DFT-PBEsol run on Mo6CoRh [Pm-3] finished: mixing energy relative to Mo3Rh and Mo3Co in the Pm-3n structure = 6.093 meV atom⁻¹, polycrystalline Poisson's ratio ν (Hill average) = 0.323, isotropic aggregate VP = 6.368 km/s, speed of sound (shear waves, polycrystal) = 3.254 km/s, Debye temperature derived from elastic moduli = 444.6 K
WC run on MgZnSeTe [R3m], Sb substituting for Se, 1 in 7 finished: total spin magnetic moment of the cell = 1 Bohr magnetons, largest single-site spin moment (m_max) = 0.428 Bohr magnetons
DFT-PBEsol run on Sc3Ru2Al(110) surface [P4/mmm], 6.9 Å thick film finished: workfunction = 4.19 eV
SG4 run on Ba2Y2TeSe3H2 [Fmmm] finished: formation energy per atom = -1.43 eV per atom
DFT-r2SCAN run on AuCu4(110) surface [I4/mmm], 5.8 Å thick film finished: mean nearest-neighbour (NN) spacing = 2.479 Å, geometric slab thickness excluding atomic radii = 4.167 Å, shortest interatomic distance = 2.423 Å
r2SCAN+D3(BJ)-ATM run on ordered SnW0.5Mo0.5S4 [P3m1], neutral S on the Sn site (site 1 of 2), simulation box of 36 atoms finished: calculated energy of the lowest unoccupied state relative to the highest occupied state = 0.000 eV
DFT-PBEsol run on La8AgSn2(010) surface [C2/m], 8.0 Å thick film finished: surface energy = 0.82 J m-2
DFT-r2SCAN run on chalcopyrite AgInSe2 [I-42d], (110) surface, 10.7 Å film finished: mean nearest-neighbour (NN) spacing = 2.576 Å, geometric slab thickness excluding atomic radii = 9.740 Å, shortest interatomic distance = 2.495 Å
r2SCAN+D4 run on BSi2P(110) surface [I-42d], 15.8 Å thick film finished: workfunction = 4.82 eV
DFT-r2SCAN run on CaAu2Si2(100) surface [I4/mmm], 12.9 Å thick film finished: mean nearest-neighbour (NN) spacing = 2.575 Å, geometric slab thickness excluding atomic radii = 11.09 Å, shortest interatomic distance = 2.310 Å
DD-r2SCANH run on Cd2ZnSSe2 [P3m1] finished: calculated largest gap near EF = 2.067 eV, calculated energy of the lowest unoccupied state relative to the highest occupied state = 2.067 eV
MACE-MPA-0 (machine-learned potential) run on BeCdGe2As4 [I-4], Al substituting for Cd, 1 in 5 finished: energy of substitution = -0.55 eV
rev-vdW-DF2 run on Hf2Zr2N3(001) surface [C2/m], 10.8 Å thick film (remark: doubtful: it includes the strain energy of another functional's geometry) finished: surface energy = 2.26 J m-2
DFT-HSE06 run on roquesite (copper indium disulfide), C atom occupying a S lattice site, sublattice concentration 1/16 finished: calculated largest gap near EF = 0.657 eV, calculated energy of the lowest unoccupied state relative to the highest occupied state = 0.375 eV [measured: undoped CuInS2 (I-42d): band gap = 1.57 eV]
DFT-r2SCAN run on Ba2BiTaO6 [R-3], Y atom occupying a Ta lattice site, sublattice concentration 1/4 (remark: doubtful) finished: total spin magnetic moment of the cell = 2 Bohr magnetons
DFT-r2SCAN run on Al2InAs3 [Cmc2_1] finished: bulk modulus K = 70 GPa
DFT-r2SCAN run on Sr4O3F2(010) surface [C2/m], 3.6 Å thick film finished: EA = 0.93 eV
DFT-HSE06 run on MgCu4Bi [F-43m], Mn substituting for Cu, 1 in 16 (remark: doubtful) finished: energy of substitution = 0.18 eV
DFT-r2SCAN run on V11Ru [Immm] finished: cell volume per atom = 13.2 Å³/atom
DFT-r2SCAN run on In4N3As [Cm], Si substituting for In (next to 4 N), 1 in 16 finished: a = 13.62 Å, unit cell dimension b = 3.702 Å, unit cell dimension c = 6.439 Å, avg. dopant–NN distance (4 neighbors) = 1.845 Å, relative variation of the volume per atom = -2.590 %
DFT-r2SCAN run on ScBr2I [C2/m] finished: calculated largest gap near EF = 2.779 eV, calculated energy of the lowest unoccupied state relative to the highest occupied state = 2.779 eV
r2SCAN+rVV10 run on Bi2InS4Cl(010) surface [C2/m], 9.7 Å thick film finished: EA = 4.19 eV
vdW-DF-C09 run on lanthanum cobalt phosphide oxide(100) surface [P4/nmm], 5.8 Å thick film finished: net magnetization = 0.00 μB/atom
vdW-DF2 run on Ir3Si(101) surface [I4/mcm], 6.6 Å thick film finished: calculated band-gap energy = 0.00 eV